Computed values

As3GaIn3N(010) in Cm, 4.0 Å thin film by PBEsol -> E_surf 0.40 J/m²
BaBiCdPSr(100) in Cmc21, 9.2 Å thin film by r2SCAN -> E_surf 0.67 J/m²
BPSe4(100) in I-4, 11.2 Å thin film by WC (remark: doubtful: it includes the strain energy of another functional's geometry) -> E_surf 0.38 J/m²
Ba2Ga6PdPt(11-20) in R-3m, 13.1 Å thin film by r2SCAN+SOC (remark: doubtful: it includes the strain energy of another functional's geometry) -> E_surf 0.81 J/m²